Calculated properties

| Compound | Symmetry | System | Method | Remark | Result |
|---|---|---|---|---|---|
| half-Heusler YAuSn | F-43m, No. 216 | - | GGA-PBEsol | - | polycrystalline longitudinal sound velocity 4.048 km s⁻¹; polycrystalline transverse sound velocity 2.204 km s⁻¹; Debye characteristic temperature from elastic data 252.5 K |
| MgZnAl4O8 | F-43m | +1.5% biaxial strain in the (111) plane | CHGNet 0.3.0 (machine-learned potential) | - | cell volume per atom 9.9 A^3/atom |
| tetragonal Sc2BN3 | P4/mmm, No. 123 | - | HSEsol | - | calculated band gap E_g 0.00 eV |
| orthorhombic Sn3SiO8 | Pmmm, No. 47 | +1% biaxial strain in the (010) plane | PET-OMat-S (machine-learned potential) | - | cell volume per atom 11.7 A^3/atom |
| SnBi2Te4 | - | two-dimensional crystal, on the lattice of GeBi2Te4 | HSE06@PBE | - | calculated band gap E_g 1.01 eV |
| tetragonal Hg2SSe | P4/nmm, No. 129 | - | SevenNet-l3i5 (machine-learned potential) | without LO-TO splitting | highest-frequency Γ mode without LO–TO splitting 230 cm^-1 |
| orthorhombic W2MoSi6 | C222, No. 21 | +3% biaxial strain in the (001) plane | CHGNet 0.3.0 (machine-learned potential) | without LO-TO splitting | highest-frequency Γ mode without LO–TO splitting 377 cm^-1 |
| orthorhombic vanadium-gallium | Cmmm, No. 65 | - | PET-OMat-S (machine-learned potential) | - | cell volume per atom 13.9 A^3/atom |